Simulation summary

Ag (Im-3m) was studied in DFT-LDA (remark: doubtful: it includes the strain energy of another functional's geometry), where its energy relative to fcc equals 45.02 meV/atom.